First-principles data

* bare, unpassivated NiSi(010) (space group No. 62, Pnma setting, b shortest), surface Si atom (bonded to 4 Ni and Si, and to N of the adsorbate; level with the adsorbate-free surface's top heavy atom) beside intact adsorbed SiH3(NMe2), coverage = 0.89/nm2: r²SCAN+rVV10 (remark: the thin slab distorts; the surface is metastable, as it has a lower form) minimum Si–Ni bond length 2.30 Å, longest Si–Ni bond 2.61 Å, r(Si-Si) 2.45 Å, Si(surface)-N(adsorbate) bond distance 1.95 Å